Computed values

At the rev-vdW-DF2//r2SCAN+rVV10 level, (1-ethyl-1,4-cyclohexadiene)(ethylbenzene)ruthenium adsorbed on amorphous Al2O3 surface with an OH density of 7.2 nm⁻² (in-plane cell area 1.11 nm²) (remark: not checked against measurements; one patch of a glass that a learned potential made; the slab has a lower form) shows a molecular E_ads, negative for exothermic adsorption of -1.06 eV.